Simulation summary

r²SCAN predicts that the monoclinic Sn$_2$Zn$_2$Sr (010) surface (P2$_1$/m) (film thickness 6.8 Å) has a mean distance to the nearest neighbour of 2.862 Å, a distance between the film's outermost nuclei of 5.113 Å and a shortest distance between two atoms of 2.657 Å.

r²SCAN gives the (11-20) surface of Zr3MoAl2N2 (P3m1) (6.4 Å film) a mean distance to the nearest neighbour of 2.242 Å, a distance between the film's outermost nuclei of 4.930 Å and a shortest distance between two atoms of 1.984 Å.

r²SCAN gives the (100) surface of HfO2 (C2/m) (7.7 Å film) a mean distance to the nearest neighbour of 1.993 Å, a distance between the film's outermost nuclei of 6.976 Å and a shortest distance between two atoms of 1.928 Å.

HSE06 predicts that the monoclinic YO$_2$ (010) surface (C2/m) (film thickness 5.6 Å) has a mean distance to the nearest neighbour of 1.927 Å, a distance between the film's outermost nuclei of 3.681 Å and a shortest distance between two atoms of 1.437 Å.